r2SCAN predicts that a Ga atom (bonded to 4 O; 3.40 Å from the defect) at interstitial H (charge -1; as H on metal; nearest metals In at 1.7 Å, In at 2.7 Å, In at 2.9 Å, In at 3.3 Å and In at 3.4 Å) in amorphous In-Ga oxide (In:Ga = 2:1) (remark: such values missed their lab check; a learned potential made the glass; usually not the lowest form at this charge; includes a lasting rearrangement of the glass) has a C_Q(⁷¹Ga) of 15.8 MHz and a ηQ of 0.50.

r²SCAN+rVV10 predicts that the reaction OH(surface) + 1/2 Br2(g) → Br(surface) + 1/2 O2(g) + 1/2 H2(g) on hydroxylated MgO(111) with 13.1 of its 13.1 bridging OH groups per nm² replaced by Br (cell area 0.92 nm²) (remark: not checked against measurements; a rebuilt layer, which a real surface needn't reach) has a mean reaction energy between zero coverage and this coverage of 2.35 eV.

rev-vdW-DF2//r²SCAN+rVV10 gives the etch step (*Si)2(*SiH)Si(NH2) + HF(g) → (*Si)(*SiH)SiF(NH2) + *SiH (HF breaking the Si-Si back bond) on dimerized Si(100)-(2×1) with one NH2 at the same end of every dimer in the row and one H at the opposite end (in-plane cell area of 1.18 nm²) (remark: r2SCAN+rVV10 missed its lab check on barriers) an activation barrier relative to the adsorbed reactants of 1.67 eV, a TS energy relative to isolated reactants of 0.89 eV and a ΔE‡_rev of 1.54 eV.

r2SCAN predicts that the point defect Pb_Ga in wurtzite gallium mononitride (charge state -1) (remark: such values missed their lab check) has an initial-state contribution to the N 1s XPS binding-energy shift from the pristine crystal, averaged over 3 atoms 2.3 Å from the defect centre of -1.12 eV, an initial-state N 1s BE shift vs. pristine bulk (one atom, 2.4 Å from defect center) of -1.33 eV, an initial-state N 1s BE shift vs. pristine bulk (one atom, 3.3 Å from defect center) of -0.18 eV and an initial-state contribution to the N 1s XPS binding-energy shift from the pristine crystal, averaged over 3 atoms 4.9 Å from the defect centre of -0.52 eV.

harmonic transition-state theory on rev-vdW-DF2 gives HCOOH* → COOH* + H* on Cp-precovered Ru(0001) (1.3 Cp/nm²) (A = 1.59 nm²) (remark: this method missed its lab check on clean surfaces' barriers) a base-10 logarithm of the forward reaction rate constant in s⁻¹ at 200 °C of 10.7, a base-10 logarithm of the forward reaction rate constant in s⁻¹ at 300 °C of 11.0, a base-10 logarithm of the forward reaction rate constant in s⁻¹ at 400 °C of 11.2 and a log10 of the reverse rate constant in s⁻¹ at 300 °C, per site at unit coverages of 3.4.

PBEsol on r²SCAN+rVV10 geometries gives a shorted metal-ferroelectric-metal structure of Pca2_1 Hf0.5Zr0.5O2(001) with W(110) as top and bottom electrodes (8 cation planes thick, ordered alloy, bcc W strained to fit the film, abrupt single-domain model, polarization counted from cubic fluorite, with Zr in place of all the outermost cations at its top interface, polarized away from the top interface) (remark: not checked against measurements) an electric field in the film perpendicular to the interfaces (positive in the polarisation direction) of 2.3 MV/cm.

transition-state theory on RPBE with r²SCAN+rVV10's prefactor predicts that a single titanium adatom at an A-type step, with its square microfacet, on Re(0001) (remark: the same calculation in r2SCAN+rVV10 missed its lab check on barriers) has a rate constant k(25 °C) per path for descent of the step by hopping of 87 s⁻¹, a rate constant k(100 °C) per path for descent of the step by hopping of 11000 s⁻¹, a rate constant k(250 °C) per path for descent of the step by hopping of 3e+06 s⁻¹ and a rate constant k(400 °C) per path for descent of the step by hopping of 6.5e+07 s⁻¹.

r2SCAN predicts that interstitial He diffusion in dipalladium silicide [P-62m, #189] (at the highest-energy saddle point for 3D diffusion, He coordinated by 4 Pd and 1 Si) has a QTAIM atomic charge q(He) of -0.10 e and a volume of the He atom's Bader basin of 4.0 Å³.

PBEsol ΔSCF on r²SCAN geometries predicts that Mg_Hf-Sr_Hf in ordered Hf0.5Zr0.5O2 [Pc, #7] (polar orthorhombic phase, Hf and Zr in alternate (001) planes, charge 0, atom: Sr with 8 O at 2.37 to 3.01 Å, part of the defect) (remark: such values missed their lab check, which had only other elements) has a Sr 3d core-level binding energy shift relative to substitutional Sr on the Hf site in charge state -2 of 1.80 eV.

rev-vdW-DF2 gives the band of the torsion of OH bonded to Si (mixed with the bend of OH bonded to Hf; the lower in wavenumber of 2 such; one mode per cell) at the reacting site after the step Hf-O-H* + GaMe3 → Hf-O-GaMe2* + CH4 (earlier: HfCl4 binds at O-H and loses Cl as HCl, then H2O replaces the grafted group's Cl with OH, releasing HCl (three times)) on alpha-cristobalite SiO2 (101) surface carrying 4.9 × 10¹⁴ single silanols/cm² (simulation cell of 1.6 nm²) (remark: such values missed their lab check in r2SCAN+rVV10; the product may have lower forms) a harmonic vibrational wavenumber ν̃ of 774 1/cm.

PBEsol predicts that the band of the bend of OH bonded to three Hf (mixed with the antisymmetric Mo-O stretch of O bonded to Hf and Mo; motion of the slab's own bonds; the lower in wavenumber of 2 such; one mode per cell) at the reacting site after the step O-H* + O-MoO2Cl* → (O)2MoO2* + HCl (earlier: MoO2Cl2 binds at O-H and loses Cl as HCl) on hydroxyl-terminated monoclinic HfO2(-111) with 2.3 terminal and 2.3 bridged OH per nm² (simulation cell of 1.3 nm²) (remark: not checked against measurements; other bonds also changed, which the equation doesn't show; the product may have lower forms; less sure, as it couples to atoms that were held) has an infrared intensity per cell for polarization perpendicular to the surface of 0.7 km/mol.

PBEsol + defect scattering theory gives Cl_i-V_Si in calcium disilicide [R-3m, #166] (vacant Si 6c position whose closest neighbor is Si, 2.38 Å away) (remark: not checked against measurements) a direction-averaged residual resistivity per atomic percent in the dilute limit of 82.7 μΩ cm per at.%.

r²SCAN+rVV10 gives the reaction P-O + HBr → P-Br + H-O of one molecule with one P-O bond in B- and P-doped silica glass with B:P:Si = 3:2:14 (simulated as Si28B6P4O75) (one representative site: d(P–O) = 1.58 Å, ∠P–O–B = 140°, attacked P neighbors 4 O, leaving O neighbors 1 B + 1 P) (remark: the glass is a bond-switching model) a calculated HOMO–LUMO gap at Γ of the initial molecule-free cell of 5.78 eV, a calculated Eg(Γ) of the cell in the reactant complex of 4.50 eV and a calculated Eg(Γ) of the product cell of 5.44 eV.

r²SCAN on HSE06 geometries gives Ga_Zr-N_O in monoclinic zirconium oxide (+1 charge state, spin-1/2, at the O site with 3 Zr neighbors at an average distance of 2.09 Å, near-C1 symmetry) (remark: this charge is never the stable one) a total spin population on the Ga atoms of -0.01 electrons, a total spin population on the N atoms of 0.77 electrons, a total spin population on the O atoms of 0.23 electrons and a total spin population on the Zr atoms of 0.00 electrons.

r²SCAN on HSE06 geometries gives Zr_Y-H_i in cubic yttrium(III) oxide (charge -1, spin 1/2, on the Y site with 6 O at a mean 2.28 Å, about C1 symmetry, nucleus: H with 4 Y at 2.28 to 2.35 Å and 5 O at 2.53 to 2.60 Å, part of the defect, 4.43 Å from the atom with the most spin) an A_iso(¹H) of -0.02 MHz, a ¹H dipolar hyperfine coupling T (A∥ = a_iso + 2T) of 0.53 MHz and a Voronoi spin population of the atom of 0.000 electrons.

HSE06 (partly with r²SCAN force constants) + T-matrix and Boltzmann transport predicts that Mg on C's site in 3C-SiC [F-43m] (charge +1, 1 unpaired electron, Mg relaxed off the site, like an interstitial beside a vacancy, no free-carrier scattering) (remark: the same calculation in r2SCAN missed its lab check on dopants that give free carriers; the defect's scattering is probably a little low; leaves out scattering by the defect's spin or reorientation; may not be converged in the phonon mesh; rough, as its electronic state depends on the k-points) has a threshold defect concentration (10% decrease in lattice thermal conductivity κ_lat, 300 K) of 1.3e+18 cm⁻³ and a threshold defect concentration (50% decrease in lattice thermal conductivity κ_lat, 300 K) of 2.4e+19 cm⁻³.

PBE0-D3(BJ)/SMD//B3LYP-D4 gives the aqueous cleavage of the Al-O bond of Al(OH)2(H2O)-OAl(OH)2(H2O) (a cluster model of Al2O3) by H2O2 (keeping its O-O bond) (3 further explicit waters, etchant at 1 mol/L, a path on which the metal first binds the new group) (remark: this method missed its lab check; includes the metal's uptake of water; the metal may hold too few waters; forms with a further bridge, which can be much lower, were left out) a G_rel of intermediate 2 after coordination of a new non-water ligand to the metal and before bond cleavage (25 °C, reference: separated reactants) of -4.1 kJ mol⁻¹ and a ΔG(isolated reactants → TS3) at 25 °C with Al-O bond breaking and H transfer in TS3 of 36.6 kJ mol⁻¹.

harmonic transition-state theory on RPBE//rev-vdW-DF2 gives HCOOH* → COOH* + H* on EtCp-precovered Rh(111) (1.9 EtCp/nm²) (A = 1.57 nm²) a log10 of the reverse rate constant in s⁻¹ at 300 °C, per site at unit coverages of 2.1.

PBEsol ΔSCF on r²SCAN+rVV10 geometries gives a Cl atom (bonded to Ta, and to Al of the surface; Cl-Ta 2.62 Å, Cl-surface Al 2.19 Å) of intact adsorbed TaCl5 on amorphous Al2O3 bearing 7.2 fluorine atoms per square nanometer (θ = 0.90 nm⁻²) (remark: not checked against measurements; one small patch, and a learned potential made the glass; the surface is metastable, as it has a lower form; a bond of the surface opens) a Cl 2p3/2 core-level shift vs. the mean of the 5 Cl atoms bonded to Ta in gas-phase TaCl5 of 0.01 eV.

RPBE//r²SCAN+rVV10 predicts that the reaction HBr(g) → Br(surface) + 1/2 H2(g) on initially bare Mo(211), after adsorbing 16.5 Br per nm² (0.97 nm² cell) (remark: r2SCAN+rVV10 missed its lab check; a rebuilt layer, which a real surface needn't reach; r2SCAN+rVV10's magnetism here may be an artefact) has a mean reaction energy between zero coverage and this coverage of -0.56 eV.

LAK on r²SCAN geometries predicts that the O atom (of those within 4 Å) whose 1s level changes most at an O vacancy holding one H (charge -1; with two electrons trapped on metals) in amorphous InGaZnO_x (In/Ga/Zn molar ratio 2/1/3) (remark: such values missed their lab check; a learned potential made the glass; most sites may ionize in a larger cell; some sites aren't minima in HSE06; some sites include a lasting rearrangement of the glass; most sites are probably less stable than at charge +1) has a site-averaged magnitude of C_Q for ¹⁷O (25 sites) of 3.17 MHz, a minimum absolute nuclear quadrupole coupling constant C_Q of oxygen-17 among 25 sites of 1.33 MHz, a 25-site maximum of the magnitude of C_Q = eQV_zz/h for O-17 of 5.48 MHz, a 1σ spread in the magnitude of C_Q(¹⁷O) across 25 sites of 1.16 MHz, an average absolute quadrupolar coupling constant C_Q of O-17, 3 sites bonded to 1 In, 1 Ga and 2 Zn of 2.36 MHz and a 5-site mean of the magnitude of C_Q = eQV_zz/h for O-17 bound to 1 In and 2 Zn of 4.05 MHz.

r2SCAN predicts that F at a vacancy trap on the Hf sublattice of hafnium(IV) carbide [Fm-3m, #225] (F coordinated by 5 Hf and 1 C, host C displaced from the lattice sites) has a QTAIM atomic charge q(F) of -0.86 e and a volume of the F atom's Bader basin of 11.0 Å³.

HSE06 on r²SCAN geometries gives an added Nb atom in a-SiCN:H (H content 39 at.%) (net charge +1, Fermi energy at midgap, cell average over ground-state sites) (remark: not checked against measurements; the glass is a bond-switching model) an insertion energy relative to an isolated Nb atom of -3.70 eV.

r²SCAN+rVV10 predicts that (0001)-oriented wurtzite Al0.67Sc0.33N between short-circuited titanium-terminated TiN(111) electrodes (8 cation planes thick, ordered alloy with zigzag chains of the rarer cation, rock-salt TiN strained to fit the film, abrupt single-domain model, polarized from bottom to top, with one N vacancy in the layer of cation plane 5 from the bottom, one per 55 Å², neutral cell) (remark: not checked against measurements; the electrode is strained by up to 5.6%) has a post-relaxation distance from the vacant lattice site to the closest Sc of 2.10 Å, a post-relaxation distance from the vacant lattice site to the closest N of 2.95 Å and a post-relaxation distance from the vacant lattice site to the closest Al of 1.91 Å.